Computed values

PBEsol run on polar orthorhombic (Pca21) ZrO2 with V on 12.5% of the cation sites and N on 6.25% of the anion sites, stress-free, one quasi-random Zr28V4O60N4 cell, uniform polarization reversal with the polar and spacer layers swapping roles (remark: the same calculation in r2SCAN+rVV10 missed its lab check; the polar phase is strongly distorted; a more distorted form of the stress-free polar phase is lower; real films switch at far lower fields) finished: E_c,int from the path's maximum slope, forward direction = 6.6 MV/cm, E_c,int from the path's maximum slope, backward direction = 2.2 MV/cm